Simulation summary

formula & space group & system & functional & result \\
\hline
(10$\bar{1}$0)-oriented Hg3 Li1 surface & P6$_{3}$/mmc, hexagonal & outermost layer LiHg, subsurface 2 Hg & r²SCAN & displacement of surface lithium atoms away from the middle of the slab -0.33 Å; displacement of surface mercury atoms away from the middle of the slab -0.03 Å \\
(0001)-oriented Ni4 O8 Zn1 surface & R$\bar{3}$m, rhombohedral & outermost layer half a layer of Zn, subsurface 4 O & r²SCAN & displacement of surface zinc atoms away from the middle of the slab -0.26 Å \\
Fe3Pt & Fm-3m & (111) surface, ending in half a plane of Fe over Fe and Pt & r²SCAN & displacement of surface iron atoms away from the middle of the slab -0.30 Å \\
(112)-oriented iron monoboride surface & I4$_{1}$/amd, tetragonal & outermost layer B, subsurface Fe & r²SCAN & displacement of surface boron atoms away from the middle of the slab -0.05 Å \\
(101)-oriented Al1 Au1 Sm1 surface & Pnma, orthorhombic & outermost layer Sm$_{2}$Au, subsurface Al & r²SCAN & displacement of surface samarium atoms away from the middle of the slab -0.07 Å; displacement of surface gold atoms away from the middle of the slab -0.38 Å \\
(001)-oriented Ba3 In1 P3 surface & Pnma, orthorhombic & outermost layer half a layer of Ba, subsurface Ba, P, P, P, Ba, In, In, Ba, P, P, P, Ba, 2 Ba and Ba & r2SCAN+rVV10 & displacement of surface barium atoms away from the middle of the slab -0.18 Å \\
La2MgRuO6 & R-3 & (10-11) surface, ending in half a plane of Ru over O & r²SCAN & displacement of surface ruthenium atoms away from the middle of the slab -0.45 Å \\
(001)-oriented Al1 B2 Fe2 surface & Cmmm, orthorhombic & outermost layer half a layer of Fe, subsurface AlB$_{2}$ & r²SCAN & displacement of surface iron atoms away from the middle of the slab -0.13 Å \\
(100)-oriented Na3 O3 Sb1 surface & I$\bar{4}$3m, cubic & outermost layer Na, subsurface 2 Na & r²SCAN & displacement of surface sodium atoms away from the middle of the slab -0.05 Å \\
FeB2O4 & P-1 & (010) surface, ending in O over B & r2SCAN+U & displacement of surface oxygen atoms away from the middle of the slab -0.02 Å \\
(001)-oriented Ga3 Mg3 Pd1 surface & C2/m, monoclinic & outermost layer MgGa, subsurface Ga & r²SCAN & displacement of surface magnesium atoms away from the middle of the slab 0.01 Å; displacement of surface gallium atoms away from the middle of the slab 0.09 Å \\
(111)-oriented B1 F1 Mg2 O3 surface & Pnma, orthorhombic & outermost layer Mg, subsurface OF & r²SCAN & displacement of surface magnesium atoms away from the middle of the slab -0.43 Å \\
(100)-oriented Ba2 In1 Se5 Y1 surface & Cmc2$_{1}$, orthorhombic & outermost layer half a layer of Ba2 In1 Se5 Y1, subsurface Ba2 In1 Se5 Y1 & r2SCAN+rVV10 & displacement of surface indium atoms away from the middle of the slab -0.29 Å; displacement of surface yttrium atoms away from the middle of the slab -0.53 Å; displacement of surface barium atoms away from the middle of the slab -0.13 Å \\
(10$\bar{1}$1)-oriented Ba2 Bi1 O6 Sb1 surface & R$\bar{3}$, rhombohedral & outermost layer half a layer of Bi, subsurface O & r²SCAN & displacement of surface bismuth atoms away from the middle of the slab -0.20 Å \\
B2 RuGa & Pm-3m & (110) surface, ending in RuGa over RuGa & r²SCAN & displacement of surface ruthenium atoms away from the middle of the slab -0.07 Å; displacement of surface gallium atoms away from the middle of the slab 0.06 Å \\
(110)-oriented O5 P1 Sb1 surface & C2/c, monoclinic & outermost layer O, subsurface P & r²SCAN & displacement of surface oxygen atoms away from the middle of the slab 0.04 Å \\
(010)-oriented Bi1 K1 P2 S7 surface & P2$_{1}$/c, monoclinic & outermost layer S, subsurface KS & r2SCAN+rVV10 & displacement of surface sulfur atoms away from the middle of the slab 0.10 Å \\
(001)-oriented Ga2 La3 Pt4 surface & C2/m, monoclinic & outermost layer Pt, subsurface Ga & r²SCAN & displacement of surface platinum atoms away from the middle of the slab -0.72 Å \\
(001)-oriented Mo8 O23 surface & P2/c, monoclinic & outermost layer half a layer of O, subsurface MoO, half a layer of O and 2 O & r2SCAN+U & displacement of surface oxygen atoms away from the middle of the slab -0.19 Å \\
(110)-oriented Ag1 Ga1 Mg1 Pd1 surface & F$\bar{4}$3m, cubic & outermost layer Ag1 Ga1 Mg1 Pd1, subsurface Ag1 Ga1 Mg1 Pd1 & r²SCAN & displacement of surface magnesium atoms away from the middle of the slab 0.15 Å; displacement of surface palladium atoms away from the middle of the slab -0.20 Å; displacement of surface silver atoms away from the middle of the slab 0.08 Å; displacement of surface gallium atoms away from the middle of the slab 0.02 Å \\
(100)-oriented calcium selenite surface & P2$_{1}$/c, monoclinic & outermost layer O, subsurface Se & r²SCAN & displacement of surface oxygen atoms away from the middle of the slab -0.12 Å \\
(110)-oriented S3 Si1 Sn1 surface & P2$_{1}$/c, monoclinic & outermost layer S (out of 3 S), subsurface S, S (out of SnS), Si, Si, S, Sn (out of SnS), 2 S (out of 3 S) and Sn & r2SCAN+rVV10 & displacement of surface sulfur atoms away from the middle of the slab -0.01 Å \\
(010)-oriented As1 Mg1 P1 Si1 surface & Cc, monoclinic & outermost layer As, subsurface Mg & r²SCAN & displacement of surface arsenic atoms away from the middle of the slab 0.30 Å \\
RbK2PdF5 & P4/mbm & (110) surface, ending in half a plane of Rb2F2 over K & r²SCAN & displacement of surface rubidium atoms away from the middle of the slab -0.10 Å; displacement of surface fluorine atoms away from the middle of the slab 0.02 Å \\
Sc3Ni4Ge4 & Immm & (100) surface, ending in Sc3Ni4Ge4 over Sc3Ni4Ge4 & r²SCAN & displacement of surface nickel atoms away from the middle of the slab -0.27 Å; displacement of surface germanium atoms away from the middle of the slab 0.20 Å \\
(001)-oriented tetragonal yttrium oxide fluoride surface & P4/nmm, tetragonal & outermost layer half a layer of F, subsurface Y & r²SCAN & displacement of surface fluorine atoms away from the middle of the slab -0.25 Å \\
(101)-oriented Ba1 Mn2 O5 Y1 surface & P4/mmm, tetragonal & outermost layer half a layer of Ba, subsurface O & r²SCAN & displacement of surface barium atoms away from the middle of the slab -0.24 Å \\
SrS2 & I4/mcm & (100) surface, ending in S over Sr & r²SCAN & displacement of surface sulfur atoms away from the middle of the slab 0.02 Å \\
(021)-oriented Ga2 Rh1 Sc1 surface & Cmcm, orthorhombic & outermost layer Sc, subsurface Ga & r²SCAN & displacement of surface scandium atoms away from the middle of the slab -0.35 Å \\
(10$\bar{2}$)-oriented Te3 Ti2 surface & P2$_{1}$/m, monoclinic & outermost layer Te, subsurface Te, Ti and Ti & r2SCAN+rVV10 & displacement of surface tellurium atoms away from the middle of the slab -0.62 Å \\
(103)-oriented Cu2 S2 Tl1 surface & I4/mmm, tetragonal & outermost layer Cu, subsurface S & r²SCAN & displacement of surface copper atoms away from the middle of the slab -0.54 Å \\
Li8PbO6 & R-3 & (2-1-13) surface, ending in Li over Li, Li and 2 O & r²SCAN & displacement of surface lithium atoms away from the middle of the slab -0.01 Å \\